Simulation summary

Crystal & Symmetry & Case & Functional & Result \\
\hline
iron aluminum germanide Fe$_{3}$Al$_{2}$Ge & P6$_{3}$/mmc & copper at the iron position, 1/18 substitution & r²SCAN & density of states within about 0.4 eV of the Fermi level 0.475 states/eV per atom; spin polarisation near the Fermi level -16.86 %; net spin moment of the cell 32.02 μB; largest spin moment on one atom 2.186 μB \\
NiPdSi & P-62m & - & LDA & density of states within about 0.4 eV of the Fermi level 0.339 states/eV per atom \\